DFT results

Crystal  Space group  Method  Result  lab value
In2TiO5  Pnma  DFT (r2SCAN)  mean linear thermal expansion (1000 K) 8.2 ppm/K; mean linear thermal expansion (1300 K) 8.3 ppm/K  -
CdInPS  R3m  r2SCAN+rVV10  mean linear thermal expansion (100 K) 0.7 ppm/K; mean linear thermal expansion (200 K) 3.4 ppm/K; mean linear thermal expansion (300 K) 4.4 ppm/K; mean linear thermal expansion (400 K) 4.8 ppm/K; mean linear thermal expansion (500 K) 5.0 ppm/K; mean linear thermal expansion (700 K) 5.2 ppm/K  -
TiAl3 intermetallic  I4/mmm  DFT (r2SCAN)  mean linear thermal expansion (1000 K) 11.9 ppm/K; mean linear thermal expansion (1300 K) 12.0 ppm/K  -
strontiofluorite (F2Sr)  -  DFT (r2SCAN)  mean linear thermal expansion (100 K) 9.4 ppm/K; mean linear thermal expansion (200 K) 15.8 ppm/K; mean linear thermal expansion (300 K) 17.7 ppm/K; mean linear thermal expansion (400 K) 18.5 ppm/K; mean linear thermal expansion (500 K) 18.9 ppm/K; mean linear thermal expansion (700 K) 19.2 ppm/K  linear thermal expansion coefficient = 18 10⁻⁶/K (fluorite, 300 K)
YPtP  P-6m2  DFT (r2SCAN)  mean linear thermal expansion (100 K) 6.3 ppm/K; mean linear thermal expansion (200 K) 8.5 ppm/K; mean linear thermal expansion (300 K) 9.1 ppm/K; mean linear thermal expansion (400 K) 9.4 ppm/K; mean linear thermal expansion (500 K) 9.6 ppm/K; mean linear thermal expansion (700 K) 9.7 ppm/K  -
fluorite CaF2  -  DFT (r2SCAN)  mean linear thermal expansion (100 K) 8.4 ppm/K; mean linear thermal expansion (200 K) 15.9 ppm/K; mean linear thermal expansion (300 K) 18.4 ppm/K; mean linear thermal expansion (400 K) 19.4 ppm/K; mean linear thermal expansion (500 K) 19.9 ppm/K; mean linear thermal expansion (700 K) 20.0 ppm/K  linear thermal expansion coefficient = 19.5 10⁻⁶/K (293 K)
MnP-type PdSi  -  DFT (r2SCAN)  mean linear thermal expansion (100 K) 5.7 ppm/K; mean linear thermal expansion (200 K) 8.9 ppm/K; mean linear thermal expansion (300 K) 10.0 ppm/K; mean linear thermal expansion (400 K) 10.4 ppm/K; mean linear thermal expansion (500 K) 10.6 ppm/K; mean linear thermal expansion (700 K) 10.8 ppm/K  linear thermal expansion coefficient = 16 10⁻⁶/K
O3SiSr  P-1  DFT (r2SCAN)  mean linear thermal expansion (100 K) 4.5 ppm/K; mean linear thermal expansion (200 K) 7.2 ppm/K; mean linear thermal expansion (300 K) 8.3 ppm/K; mean linear thermal expansion (400 K) 8.9 ppm/K; mean linear thermal expansion (500 K) 9.2 ppm/K; mean linear thermal expansion (700 K) 9.6 ppm/K  -